Simulation summary

Task: estimate the DFT (r2SCAN) result for La2ZnO2Te2 (space group P-4m2).
Answer: density ρ 6.30 g/cm³, decomposition energy (negative if stable) 26 meV per atom and cohesion energy 5.29 eV atom⁻¹

Task: estimate the DFT (r2SCAN) result for CdPtLa (space group #189).
Answer: density ρ 10.39 g/cm³, decomposition energy (negative if stable) -13 meV per atom, cohesion energy 4.51 eV atom⁻¹ and Fermi-level density of states 0.75 per eV per atom

Task: estimate the DFT (r2SCAN) result for Os2LiSi (space group #225).
Answer: density ρ 14.27 g/cm³, cohesion energy 5.70 eV atom⁻¹ and Fermi-level density of states 0.74 per eV per atom

Task: estimate the r2SCAN+rVV10 result for ordered KBr0.5Cl2.5 (space group #12).
Answer: density ρ 2.43 g/cm³, decomposition energy (negative if stable) 37 meV per atom and cohesion energy 2.47 eV atom⁻¹

Task: estimate the DFT (r2SCAN) result for BaAg4Sb2 (space group R-3m).
Answer: density ρ 7.76 g/cm³, decomposition energy (negative if stable) 18 meV per atom, cohesion energy 3.05 eV atom⁻¹ and Fermi-level density of states 0.12 per eV per atom

Q: What does DFT (r2SCAN) give for Al2Pd2La (space group #129)?
A: The density ρ is 6.83 g/cm³, the decomposition energy (negative if stable) is 0 meV per atom, the cohesion energy is 4.75 eV atom⁻¹ and the Fermi-level density of states is 0.71 per eV per atom.

Q: What does r2SCAN+rVV10 give for PbRb2F4 (space group #139)?
A: The density ρ is 4.75 g/cm³, the decomposition energy (negative if stable) is 84 meV per atom and the cohesion energy is 3.90 eV atom⁻¹.

Task: estimate the DFT (r2SCAN) result for H3OPbI3 (space group #161).
Answer: density ρ 4.42 g/cm³, decomposition energy (negative if stable) 20 meV per atom and cohesion energy 2.75 eV atom⁻¹